Within r2SCAN molecular dynamics, the recoil ejection of TiO2 from the surface of TiN(100) in which 5.6 N per nm² have been replaced by O, from an initially bare slab (17.42 eV outward normal kick, whole TiO2 moiety with shared ligands, anchored by 3 Ti-N and 8 O-Ti bonds, Ti 0.27 Å below the highest atom, 0.71 nm² cell, 0 K, 1 trajectory) is found to have a spin magnetic moment within the atom-centered spheres of the TiO2 at 79.86 fs into the trajectory of 0.81 μ_B, a spin magnetic moment within the atom-centered spheres of the TiO2 at 99.89 fs into the trajectory of 0.07 μ_B and a spin magnetic moment within the atom-centered spheres of the TiO2 at 122.47 fs into the trajectory of 0.26 μ_B.